First-principles data

We ran r2SCAN+U shifted to the HSE06 gap on triclinic ZnFeP2O7 (space group P-1) and found that its n (λ = 589 nm, E at 35° to c) is 1.72, its n(589 nm) at 45° from the a axis is 1.74 and its index of refraction at 29° to the b-axis for a wavelength of 589 nm is 1.76.

We ran r2SCAN+rVV10 shifted to the HSE06 gap on Sr2GaSbTe5 (space group Cmc21) and found that its RI at 589 nm (along a) is 5.18, its refractive index n_b at 589 nm is 3.75 and its real part of the refractive index for E ∥ c at 589 nm is 4.25.